* ordered InSe0.5S0.5, freestanding sheet: PBEsol electron effective mass 0.21 m_e
* LaBiAl2O6 (space group P-3m1), on the lattice of LaLuAl2O6: r2SCAN computed band gap 2.57 eV
* NaLiPNbS6 (space group R3): PBEsol computed band gap 0.73 eV
* Ge4SSe3 (space group Pm), -1% biaxial strain in the (001) plane: rev-vdW-DF2 hole mass (harmonic mean over directions) 0.566 m_e, energy relative to the unstrained cell 1.565 meV/atom, mean in-plane stress, positive in tension -1.037 GPa
* La4Hf3O12 (space group R-3): MACE-MPA-0 (machine-learned potential) lowest optical phonon at the zone centre (negative if imaginary) 63.94 cm⁻¹
* GeSb2Se2Te2, freestanding sheet: LDA mean in-plane Young's modulus of the sheet 94.61 N/m
* A-site-ordered perovskite BaLaCo2O6 (space group P4/mmm), +3% shear strain between [001] and [110]: PBE density of states within about 0.2 eV of the Fermi level 0.823 states/eV per atom, spin polarisation near the Fermi level -75.66 %, largest spin moment on one atom 1.712 μB, energy relative to the unstrained cell 3.255 meV/atom, shear stress 2.960 GPa
* Ta5As6 (space group P63/mcm): PBE density of states within about 0.4 eV of the Fermi level 0.496 states/eV per atom
* MgCuPCl (space group I-4m2): MACE-MPA-0 (machine-learned potential) volume 19.1 Å³/atom
* BiVO4 (space group Cmmm): revPBE (remark: doubtful: the gap is so narrow that the bands may be crossed or inverted) computed band gap 0.11 eV
* MgAg4Cd2Sn (space group R-3m): PBE+D3 computed band gap 0.00 eV
* sulphur (space group Pm-3m), +0.5% [111] uniaxial strain: vdW-DF-C09 (remark: doubtful: the k-mesh, or the interpolation on it, may be too coarse) energy relative to the unstrained cell -0.103 meV/atom, uniaxial stress, positive in tension -0.114 GPa